Task: estimate the rev-vdW-DF2 result for solid V(C11H16N)2 (C11H16N has SMILES CN1CCC(c2ccc[cH-]2)CC1) (molecular crystal, space group P-1, Z = 2 in the primitive cell).
Answer: V-C bond length (avg.) 2.266 angstrom, shortest intermolecular hydrogen–hydrogen contact distance 1.98 angstrom, minimum intermolecular N–H distance 2.57 angstrom, minimum intermolecular C–H distance 2.73 angstrom and minimum intermolecular V–C distance 4.24 angstrom